| Formula | Symmetry | System | Functional | Remark | Result |
|---|---|---|---|---|---|
| antipolar orthorhombic Pbca HfO2 with a gadolinium cation fraction of 6.25% and a compensating oxygen-vacancy concentration of 1.56% of O sites | - | clamped to the polar phase's (111) plane at -2% biaxial strain, in its own lowest orientation, one quasi-random Hf30Gd2O63 cell | r²SCAN+rVV10 | - | average Bader charge of Gd 2.20 e; average Bader charge of Hf 2.72 e; average Bader charge of O -1.36 e |
| As dangling bond backed by two Ga and one As, near the Al2O3/As-terminated GaAs(001) interface | - | 1.6 Å into the GaAs from interface 2, the lower As-terminated (001) face of GaAs against Al2O3, total charge 0, reaction: As• + NH3 → As-NH2 + H | r²SCAN + harmonic transition-state theory | one path at one site in one model; the released atom ends up bonded, not free; an end point may not be fully relaxed; the bonds that change differ from those named; more than one step, with one saddle converged; only H's modes are counted; no tunnelling; not checked against measurements | k_r,H/k_r,D at 125 °C 2.2; k_r,H/k_r,D at 400 °C 1.8 |
| reaction NiCp(NO)* → Ni(Cp)* + NO* on Al/Ni-terminated NiAl(110) precovered with 10.7 H per nm² | - | 0.94 nm² cell | rev-vdW-DF2 | the barrier may be too high, as the path starts above the reactants' lowest state; the layer rearranges into a higher form than its reference, and a lower one may exist | length of the breaking Ni-N bond in the transition state 2.74 Å; ν_imag of the transition state (magnitude, slab frozen) 107 1/cm; net Bader charge of the adsorbate at the transition state -2.01 e; zero-point vibrational energy correction to the forward reaction barrier -0.05 eV |
| hydroxylated monoclinic HfO2(001) surface (7.6 bridging OH/nm²) | - | surface Hf atom (bonded to 6 O, and to N of the adsorbate; 1.1 Å below the adsorbate-free surface's top heavy atom) beside intact adsorbed N2H4, coverage 0.95 per nm² | r²SCAN+rVV10 | - | minimum Hf–O bond length 1.99 Å; maximum bond distance r_max(Hf–O) 2.25 Å; bond length between surface Hf and adsorbate N 2.47 Å |
| a 6-atom Sb cluster on monolayer MoTe2 | - | lowest form found, unreacted with the surface | GGA-PBEsol | the same calculation in r2SCAN+rVV10 missed its lab check | binding energy per atom relative to isolated adatoms (positive = bound) 2.07 eV; dissociation energy for loss of one atom as an isolated adatom 2.58 eV; cluster binding energy per atom with respect to atoms in vacuum (> 0 if bound) 2.68 eV; dissociation energy into adsorbed 4-atom and 2-atom clusters 1.49 eV; dissociation energy into adsorbed 3-atom and 3-atom clusters 2.60 eV |
| alpha-quartz SiO2 | P3221 | C on O's site next to a vacancy of O, net spin 0 μB at charge +2 and 1 μB at charge +1 | r²SCAN | an unsure charge correction; such values missed their lab check | FWHM at 0 K of the luminescence from electron capture by a centre of charge +2 0.64 eV |
| hydroxylated monoclinic ZrO2(-111), with 4.5 bridging OH per nm² | - | C atom (bonded to 2 H and 2 C) of intact adsorbed Si(nPr)(OMe)3, coverage 0.75 per nm² | r²SCAN ΔSCF on r²SCAN+rVV10 geometries | not checked against measurements; a bond of the surface opens | core-level C 1s binding-energy shift (relative to C bonded to 2 H and 2 C in gaseous Si(nPr)(OMe)3) -0.39 eV; initial-state part of the C 1s shift (relative to C bonded to 2 H and 2 C in gaseous Si(nPr)(OMe)3) 0.60 eV; final-state (screening) part of the C 1s shift (relative to C bonded to 2 H and 2 C in gaseous Si(nPr)(OMe)3) -0.99 eV |
| N substituting for O near the a-Al2O3/a-InGaZnO4 interface | - | 0.6 Å into the amorphous InGaZnO4 from interface 2 | r²SCAN | one site in one model; one charge is only metastable; the glass itself may hold the carrier; the same calculation in HSE06 missed its lab check | 0/-1 trap level above the valence band edge of amorphous InGaZnO4 1.53 eV |
| bare buckled-dimer Ge(100)-p(2×2) surface | - | band of the umbrella of CH3 bonded to C (mixed with the wag of CH2 bonded to C and N; 4 modes per cell) at the reacting site after the step Hf(NEtMe)4 → Hf(NEtMe)3* + NEtMe*, 1.3 nm² cell | GGA-PBEsol | not checked against measurements; another conformer than in r2SCAN+rVV10; the product may have lower forms | IR intensity per cell with the field normal to the surface 1.0 km/mol |
| tetragonal CuAl2 | I4/mcm | pair of substitutional ruthenium (replacing copper) and interstitial nitrogen atoms, θ phase structure, 96-site supercell, 5.71 Å apart, sharing no host neighbours, N beside 4 Al | r²SCAN | not checked against measurements; may not be converged with the k-mesh | binding energy of the complex (positive if association is favoured) -0.011 eV |
| periclase (MgO) | - | Sb_Mg, charge -1 | r²SCAN | - | on-site IFC of Sb (softest axis) 13.9 eV/Å²; middle eigenvalue of the on-site force-constant matrix of Sb 17.6 eV/Å²; on-site force constant of Sb along the stiffest direction 17.6 eV/Å² |
| short-circuited Rh/o-Hf0.5Zr0.5O2/Rh heterostructure (polar Pca2_1 phase, all layers (111)-oriented) | - | 6 cation planes thick, ordered alloy, fcc Rh strained to fit the film, abrupt single-domain model, polarization counted from cubic fluorite, with 1/2 O removed and 1/2 N added for each outermost cation at its top interface, polarized away from the top interface | PBEsol with a finer k-mesh on r²SCAN+rVV10 geometries | not checked against measurements; includes any change in the interface's reconstruction | energy change from the stoichiometric interface (relative to O2 and N2 at 0 K, uncorrected) 2.16 eV per O replaced |
| cubic GaAs | F-43m | Te_As substitutional defect in the As core of a 60° full dislocation, Burgers vector 1/2⟨110⟩, line along ⟨110⟩, glide plane (111), core structure: glide set, with a 5/7 ring and a single period, one defect per 16.0 Å of line | HSE06 on r²SCAN geometries | the same calculation in r2SCAN missed its lab check in Si; includes the potential of a charged line, which depends on the cell | defect–dislocation binding energy at E_F = E_V + 0.17 eV, positive for attraction 0.37 eV; defect–dislocation binding energy at E_F = E_V + 1.08 eV, positive for attraction 0.37 eV |
| cubic GaSb | F-43m | Ga recoil, bonded to 4 Sb, 144-atom cell at 0 K, kicked along [-1 0.15 0.55], 46° from pointing at a bonded neighbour, on a line that passes 1.2 Å from the Sb atom 4.9 Å ahead | r²SCAN molecular dynamics | - | peak kinetic energy of the most energetic secondary recoil for a primary recoil of 6.91 eV 1.3 eV; peak kinetic energy of the most energetic secondary recoil for a primary recoil of 8.29 eV 1.2 eV; peak kinetic energy of the most energetic secondary recoil for a primary recoil of 9.95 eV 1.6 eV; peak kinetic energy of the most energetic secondary recoil for a primary recoil of 11.9 eV 2.0 eV; peak kinetic energy of the most energetic secondary recoil for a primary recoil of 14.3 eV 3.5 eV; peak kinetic energy of the most energetic secondary recoil for a primary recoil of 17.2 eV 5.5 eV |
| rhombohedral ZnInGaO4 | R3m | In-site vanadium, ordered model, charge +2, no free-carrier scattering, 1e20 defects/cm³ | PBEsol (partly with r²SCAN force constants) + T-matrix and Boltzmann transport | the same calculation in r2SCAN missed its lab check on dopants that give free carriers; the defect's scattering is probably a little low; the change in the bonds probably reaches beyond the atoms calculated; the real, disordered material conducts heat much less well | average rate of phonon scattering by defects at 1.5 THz from bond-stiffness changes alone 8.2 ns⁻¹; average rate of phonon scattering by defects at 2 THz from bond-stiffness changes alone 41 ns⁻¹ |
| the reaction Ni(tmeda)* → Ni* + tmeda* on Si-terminated NiSi2(111) precovered with 5.2 Cl per nm² | - | 1.15 nm² cell, tmeda: tetramethylethylenediamine | harmonic transition-state theory on rev-vdW-DF2 | this method missed its lab check on clean surfaces' barriers | base-10 logarithm of the forward reaction rate constant in s⁻¹ at 200 °C 5.6; base-10 logarithm of the forward reaction rate constant in s⁻¹ at 300 °C 7.0; base-10 logarithm of the forward reaction rate constant in s⁻¹ at 400 °C 8.1; log10(k_rev/s⁻¹) at 300 °C, per site at unit coverages 9.2 |
| thermal ALD of Cu on Cu(111) from Cu(P(CH3)3)(acac), then chd | - | doses: 10 Pa for 2 s then 100 Pa for 10 s, with 5 s purges, acac: acetylacetonate, chd: 1,3-cyclohexadiene | a mean-field microkinetic model on r²SCAN+rVV10//rev-vdW-DF2 (worse than guessing on published processes) | this model missed its lab check; the model has no sink for the precursor's carbon, so any that stays limits growth; no growth of Cu, with solid C favoured; that may be false, as this functional puts deposition too far uphill; a gap in growth may be false, as a full layer can jam in the model | net GPC (Cu, 300 °C) 0.00 atoms/nm² |
| O vacancy with 2 neighboring O replaced by 2 N, near the a-La2O3/a-SiO2 interface | - | 1.8 Å into the amorphous La2O3 from interface 1 | HSE | one site in one model; a metastable level; the glass itself may hold the carrier; involves a charge at which two N have bonded as N2 or its anion; the defect moves or rebonds away from this site; includes a wider rearrangement of the stack; an unsure charge correction; this method missed its lab check | +2/+1 trap level above the valence band edge of amorphous La2O3 4.37 eV |
| hydroxylated β-Ga2O3(010), with 5.8 terminal OH and 5.8 bridging OH per nm² | - | surface O atom (bonded to H and Ga, and to Al of the adsorbate; 0.1 Å below the adsorbate-free surface's top heavy atom; one of 2 alike) beside the adsorbed product of the step O-H* + AlCl3 → O-AlCl2* + HCl, coverage 0.73 per nm² | PBEsol ΔSCF on r²SCAN+rVV10 geometries | its lab check passed, but had no case like this; the product may have lower forms | O 1s binding energy (referenced to the vacuum level of the adsorbate-free surface, calibrated to one measured line) 537.56 eV; E_B(O 1s) − E_B(substrate O 1s) 1.79 eV |
| β-Si3N4 | - | B_Si-Mg_Si associate, charge 0, spin 1/2, about C1 symmetry, nucleus: Si with 4 N at 1.70 to 1.85 Å, 1.85 Å from the atom with the most spin | DD-PBE0 on HSE06 geometries | - | integrated spin magnetization in the atom's Voronoi volume -0.003 electrons |
| wurtzite GaN | P63mc | Li on Ga's site next to interstitial Be, charge +1, spin 1/2, about Cs symmetry, nucleus: N with 4 Ga at 1.94 to 1.95 Å, 2.97 Å from the atom with the most spin, mean of 2 alike | PBEsol on HSE06 geometries | - | ¹⁴N Fermi contact hyperfine constant 1.86 MHz; ¹⁴N anisotropic hyperfine constant b (A∥ = a + 2b) 2.85 MHz; C_Q(¹⁴N) 0.29 MHz; integrated spin magnetization in the atom's Voronoi volume 0.054 electrons |
| hydroxylated hexagonal La2O3(0001) (10.0 OH nm⁻²) | - | reaction O-ZrCl3* + H2O → O-ZrCl2(OH)* + HCl (co-reactant's ligand exchange; following O-H* + ZrCl4 → O-ZrCl3* + HCl; the grafted Zr is bonded to one O and two OH of the surface), 1.20 nm² cell | transition-state theory on HSE06-D3(BJ)//r²SCAN+rVV10 | r2SCAN+rVV10 missed its lab check on barriers; the barrier may be largely the molecule's release from another site; the products lie above the transition state | log10 of the reaction rate per free site in s⁻¹ from the gas at 1 Torr and 200 °C 1.3; log10 of the reaction rate per free site in s⁻¹ from the gas at 1 Torr and 300 °C 1.7; log10 of the reaction rate per free site in s⁻¹ from the gas at 1 Torr and 400 °C 1.9; base-10 logarithm of the rate constant (s⁻¹) at 100 °C, with the adsorbed state as the initial state -0.3; base-10 logarithm of the rate constant (s⁻¹) at 200 °C, with the adsorbed state as the initial state 2.8; base-10 logarithm of the rate constant (s⁻¹) at 300 °C, with the adsorbed state as the initial state 4.7 |
| gaseous WCl5(NEt2)⁻ | - | doublet, anion of: pentachloro(diethylamido)tungsten | ωB97X-D3(BJ) | - | Hirshfeld charge on W 0.48 e; lowest Cl Hirshfeld atomic charge -0.35 e; max. Hirshfeld charge on one Cl atom -0.23 e; Hirshfeld charge on the NEt2 ligand -0.19 e; W Hirshfeld spin population 0.82; lowest spin population on an individual chlorine atom from Hirshfeld analysis 0.04 |
| θ-TaN(0001) terminated by a full layer of NH at the sites of the next N layer | - | reaction N-Ta(NtBu)(NEt2)2* + NH2 → N-Ta(NtBu)(NEt2)(NEtCHMe)* + NH3 (hydrogen abstraction by a radical; following N-H* + Ta(NtBu)(NEt2)3 → N-Ta(NtBu)(NEt2)2* + HNEt2; the grafted Ta is bonded to one N of the surface), 0.89 nm² cell | rev-vdW-DF2//r²SCAN+rVV10 | not checked against measurements; its electronic state is in doubt | E_des of the gaseous product 0.16 eV |
| amorphous indium gallium oxide with an atomic In:Ga ratio of 1:2 | - | Ga atom (bonded to 5 O; 3.29 Å from the defect) at interstitial H (charge -1; as H on metal; nearest metals Ga at 1.7 Å, In at 1.9 Å, Ga at 3.0 Å, Ga at 3.3 Å and In at 3.3 Å) | r²SCAN | not checked against measurements; a learned potential made the glass; usually not the lowest form at this charge; without the cell's charged background, about 0.2 eV higher per unit of positive charge; with the core hole its sign may differ | Ga 1s binding energy shift in the initial-state approximation, relative to the Ga mean in the pristine film -0.47 eV; defect-induced initial-state shift in the Ga 1s binding energy of the same atom -0.12 eV |
| SiC | F-43m | in shear on (110) along [1-10], other stresses relaxed | r²SCAN | - | bond distance r_Si–C (bond with the largest elongation, shear strain 38.5%) 1.935 Å; bond distance r_Si–C (bond with the largest elongation, shear strain 42%) 1.943 Å; bond distance r_Si–C (bond with the largest elongation, shear strain 45.5%) 1.951 Å; bond distance r_Si–C (bond with the largest elongation, shear strain 49%) 1.958 Å; bond distance r_Si–C (bond with the largest elongation, shear strain 52.5%) 1.965 Å; bond distance r_Si–C (bond with the largest elongation, shear strain 56%) 1.966 Å |
| surface reaction MoCl4* + SiH3* ⟶ MoCl3* + SiH3Cl* on the Si-terminated Mo5Si3(110) slab | - | - | harmonic transition-state theory on r²SCAN+rVV10//rev-vdW-DF2 | the same calculation in rev-vdW-DF2 missed its lab check on barriers; the barrier may be far too high, as the path may not begin at the reactant's lowest pose; the path may not begin at the reactant's pose | log10(k_rev/s⁻¹) at 300 °C, per site at unit coverages -4.0 |
| SiH3SiH2SiH2 adsorbed on Si-terminated tetragonal WSi2(112) precovered with 12.9 O per nm² | - | 1.24 nm² cell | rev-vdW-DF2 | the surface itself rearranges; may include a further rebuilding of the surface | shortest adsorbate-surface Si-Si bond length 2.42 Å; closest H(ads)–Si(surf) contact 1.90 Å; longest Si-H bond length in the adsorbate 1.57 Å; r_max(Si–Si), adsorbate-internal bonds 2.36 Å |
| reaction Ir(MeCp)(chd)* + O* → Ir(MeCp)* + cyclo[CH(O)CHCH2CH2CHCH]* on Ir(100) | - | chd: 1,3-cyclohexadiene | harmonic transition-state theory on optB88-vdW//rev-vdW-DF2 | the same calculation in rev-vdW-DF2 missed its lab check on barriers; an adsorbate's ring lies on the surface, and has nearly left its metal; the path may rise further; the barrier may be far too high, as the path may not begin at the reactant's lowest pose; only an estimate, as no saddle converged | log10 of the forward rate coefficient in s⁻¹ per surface site at 200 °C, for unit coverages of the reactants -1.2; log10 of the forward rate coefficient in s⁻¹ per surface site at 300 °C, for unit coverages of the reactants 1.2; log10 of the forward rate coefficient in s⁻¹ per surface site at 400 °C, for unit coverages of the reactants 3.0 |
| Au on Si's site near the interface of pseudomorphic Si0.75Ge0.25 on Si(001) | - | 2.0 Å into the Si from interface 1, at a site bonded to 4 Si | r²SCAN | one site in one model; shallow levels aren't counted | stable charge state at the VBM of Si0.75Ge0.25 0.00 e; charge state with the lowest formation energy for E_F at the CBM of Si0.75Ge0.25 -1 e |
| gaseous HfF(NMe2)3 | - | name: tris(dimethylamido)fluorohafnium | binary-encounter-Bethe (BEB) theory on G0W0 levels//ωB97X-D3(BJ) | not checked against measurements | total cross section for ionization by electron impact at 10 eV 0.797 Å²; total cross section for ionization by electron impact at 12 eV 1.99 Å²; total cross section for ionization by electron impact at 15 eV 4.72 Å²; total cross section for ionization by electron impact at 20 eV 11.5 Å²; total cross section for ionization by electron impact at 30 eV 21.4 Å²; total cross section for ionization by electron impact at 50 eV 29.6 Å² |
| orthorhombic Ni2Si | Pnma | Al in solid solution, rich limits set by the pure elements or spontaneous vacancies, ignoring other compounds | RPBE on r²SCAN geometries | the same calculation in r2SCAN missed its lab check | equilibrium activation energy for diffusion by the Ni vacancy mechanism, relative to its most stable site (Ni-rich limit) 4.58 eV; equilibrium activation energy Q for diffusion via Ni vacancies in the Si-rich limit, measured from its lowest-energy site 1.50 eV |